Simulation summary

* amorphous SiO2 with 4.1 OH per nm², tris(acetylacetonato)ruthenium adsorbed on a full inhibitor layer of acetic acid (bound by AcOH + OH* → C2H3O2* + H2O; 3.4 per nm²), less one molecule per cell,, 1.45 nm² cell, gas at 10 Pa: transition-state theory on rev-vdW-DF2//r2SCAN+rVV10 (remark: not checked against measurements; crowded by its periodic images; one patch of a glass that a learned potential made; the slab has a lower form; with estimated vibrations) log₁₀ of the equilibrium fractional surface coverage of the undissociated molecule at 250 °C, reactions excluded -6.4
* clean Ru(0001) surface, NH3 adsorbed on a full inhibitor layer of bis(dimethylamino)dimethylsilane (bound by SiMe2(NMe2)2 → SiC6H17N2* + ½ H2; 1.9 per nm²), at a gas pressure of 10 Pa, in a 1.57 nm² simulation cell: transition-state theory on r2SCAN+rVV10 (remark: this method missed its lab check on layers' densities and losses; the reference surface relaxed to a lower form) log₁₀ of the equilibrium fractional surface coverage of the undissociated molecule at 250 °C, reactions excluded -7.4
* amorphous Si3N4 with 4.3 NH2 and 4.3 NH per nm², diethyl disulfide adsorbed, 1.16 nm² cell, gas at 10 Pa: transition-state theory on r2SCAN+rVV10 (remark: not checked against measurements; one patch of a glass that a learned potential made; the slab has a lower form) log₁₀ of the equilibrium fractional surface coverage of the undissociated molecule at 250 °C, reactions excluded -6.7
* a-HfO2 (6.7 OH/nm²), bis(ethylcyclopentadienyl)ruthenium adsorbed, at a gas pressure of 10 Pa, in a 1.19 nm² simulation cell: transition-state theory on ωB97M-V//r2SCAN+rVV10 (remark: not checked against measurements; crowded by its periodic images; one patch of a glass that a learned potential made) log₁₀ of the equilibrium fractional surface coverage of the undissociated molecule at 250 °C, reactions excluded -0.3
* clean W(110) surface, hexanethiol adsorbed, at a gas pressure of 10 Pa, in a 1.13 nm² simulation cell: transition-state theory on rev-vdW-DF2//r2SCAN+rVV10 (remark: this method missed its lab check on desorption) log₁₀ of the equilibrium fractional surface coverage of the undissociated molecule at 250 °C, reactions excluded 0.0
* TiN(100) (clean surface), tricarbonyl(trimethylenemethane)ruthenium adsorbed on a full inhibitor layer of methanethiol (bound by MeSH → CH3S* + ½ H2; 6.2 per nm²), at a gas pressure of 10 Pa, in a 1.78 nm² simulation cell: transition-state theory on optB88-vdW//r2SCAN+rVV10 (remark: not checked against measurements; with estimated vibrations) log₁₀ of the equilibrium fractional surface coverage of the undissociated molecule at 250 °C, reactions excluded -9.0